{"formula": "fluorinated monoclinic HfO2(-111) with a surface F density of 18.3 × 10¹⁴ cm⁻²", "case": "surface Hf atom (bonded to 4 F and 4 O; 2.2 Å below the adsorbate-free surface's top heavy atom) beside intact adsorbed AsH3, surface coverage 0.76 nm⁻²", "xc": "r2SCAN ΔSCF on r2SCAN+rVV10 geometries", "remark": "its lab check passed, but had no case like this; the surface is metastable, as it has a lower form; a bond of the surface opens; less sure for a transition metal in a compound", "ΔEB(Hf 4f7/2) relative to the substrate line [eV]": 0.99, "Hf 4f7/2 BE shift from the substrate line (initial-state part only) [eV]": 0.69, "final-state relaxation term in BE(Hf 4f7/2) − BE(substrate Hf 4f7/2) [eV]": 0.30}